Computed values

According to PBEsol, Bi2SO6 (C2/c) has a mh* (harmonic average over directions) of 1.278 m_0, a GH of 40.46 GPa, an E_Hill of 107.8 GPa, a νH of 0.333 and a longitudinal sound speed in the polycrystalline material of 4.554 km/s.
According to rev-vdW-DF2, MgCaP2TeSe5 (P1) (remark: doubtful) has a mh* (harmonic average over directions) of 0.622 m_0.
At the r2SCAN+rVV10 level, Ge2SnCl7F (Cm) shows a mh* (harmonic average over directions) of 1.044 m_0 and an energy of mixing ΔE_mix (reference states: Ge2SnF8 and Ge2SnCl8, both in space group C2/m) of 12.83 meV/atom.
According to LDA, an isolated sheet of SiSe (silicon monoselenide) (Cmc21) (3 ML) has a mh* (harmonic average over directions) of 1.214 m_0.
According to MS2, GaAl3AsPSb2 (Cm) has a mh* (harmonic average over directions) of 0.211 m_0.
At the HSE06 level, NbSc2LiN4 (Fmm2) shows a mh* (harmonic average over directions) of 0.846 m_0.
At the HSE06+D3(BJ) level, GeBiTe3 (P-31m) shows a mh* (harmonic average over directions) of 0.167 m_0.
According to optB88-vdW, TiZrHfS6 (Cm) has a mh* (harmonic average over directions) of 0.322 m_0.
At the LDA level, BiSbTe3 (Pmn21) shows a mh* (harmonic average over directions) of 0.503 m_0. As measured, BiSbTe3 (R-3m) has a hole mass of 0.14 m_e (single crystal, cyclotron mass, field normal to sample surface, p-type metallic sample, Shubnikov-de Haas oscillations).
According to HSE06, MgRb2ClBr3 (Immm) (remark: doubtful) has a mh* (harmonic average over directions) of 2.231 m_0.
According to rVV10, a sheet of gray As (R-3m) (2 layers) has a mh* (harmonic average over directions) of 0.699 m_0.
At the r2SCAN+rVV10 level, AgRb2Cl7 (C2/m) shows a mh* (harmonic average over directions) of 1.932 m_0.
At the r²SCAN level, Rb4Al3InGa2 (Imm2) (remark: doubtful: the gap is so narrow that the bands may be inverted) shows a mh* (harmonic average over directions) of 1.165 m_0.
According to r²SCAN, Ge2PtS2Te2 (C2/m) has a mh* (harmonic average over directions) of 0.470 m_0.
According to optB86b-vdW, SnCdCl6 (R-3) (remark: doubtful) has a mh* (harmonic average over directions) of 2.099 m_0.
At the HSE06 level, GaIn2AlTeSeS2 (Pm) shows a mh* (harmonic average over directions) of 0.543 m_0.
At the r2SCAN+D3(BJ)-ATM level, SnIn2TeO8 (Cmmm) shows a mh* (harmonic average over directions) of 1.555 m_0.
At the HSE06 level, TlLi2AsSe3S (Cm) shows a mh* (harmonic average over directions) of 0.472 m_0 and an energy of mixing ΔE_mix (reference states: Li2TlAsS4 and Li2TlAsSe4, both in space group I-42m) of 1.714 meV/atom.
According to HSE06, Al4GaN2P3 (I-4m2) (remark: doubtful) has a mh* (harmonic average over directions) of 0.367 m_0.
According to r²SCAN, MgAl2Te4 (C2) has a mh* (harmonic average over directions) of 0.434 m_0.
At the r²SCAN level, SnBe4Li8Ge3 (P-43m) shows a mh* (harmonic average over directions) of 0.108 m_0 and an energy of mixing ΔE_mix (reference states: Li2BeSn and Li2BeGe, both in space group F-43m) of 10.54 meV/atom.
According to PBEsol, ZrSi2O6 (C2/c) (remark: doubtful) has a mh* (harmonic average over directions) of 2.696 m_0.
At the rVV10 level, an isolated sheet of CdCa2I6 (P-31m) (1L nanosheet) shows a mh* (harmonic average over directions) of 0.669 m_0.
At the r2SCAN+D3(BJ)-ATM level, V2TaNa9Te12 (P3m1) shows a mh* (harmonic average over directions) of 0.383 m_0.
According to PBEsol+D3, a sheet of In2Ga2S3Se (remark: doubtful) has a mh* (harmonic average over directions) of 3.394 m_0.
At the PBEsol level, SnAlO3 (P-31m) shows a mh* (harmonic average over directions) of 0.481 m_0, a GH of 46.19 GPa, an E_Hill of 121.4 GPa, an elastic constant C11 of 235.7 GPa and an elastic constant C12 of 78.22 GPa.
According to mBEEF, RaPtBr2Cl4 (C2) has a mh* (harmonic average over directions) of 2.349 m_0 and an energy of mixing ΔE_mix (reference states: RaPtCl6 and RaPtBr6, both in space group R-3m) of 5.829 meV/atom.
At the rVV10 level, an isolated sheet of CdAt2 (R-3m) (4 ML) (remark: doubtful) shows a mh* (harmonic average over directions) of 0.626 m_0.
At the rev-vdW-DF2 level, VMg2Br6 (C2/m) (remark: doubtful: differences from other cells or methods may come from unequal k-meshes, smearings or other settings) shows a mh* (harmonic average over directions) of 3.462 m_0.
According to r2SCAN+D3(BJ), Sc2SbAsS6 (Pm) has a mh* (harmonic average over directions) of 0.760 m_0, a GH of 20.15 GPa, an E_Hill of 51.05 GPa, an energy of mixing ΔE_mix (reference states: ScSbS3 and ScAsS3, both in space group P21/m) of 6.315 meV/atom and a νH of 0.267.
According to r²SCAN, YHOSe (P21/m) (remark: doubtful) has a mh* (harmonic average over directions) of 0.853 m_0.
According to r²SCAN, SnPb5SeTe2S3 (Pm) has a mh* (harmonic average over directions) of 0.164 m_0 and an energy of mixing ΔE_mix (reference states: SnPb5SeTe5 and SnPb5SeS5, both in space group Pm) of 41.10 meV/atom.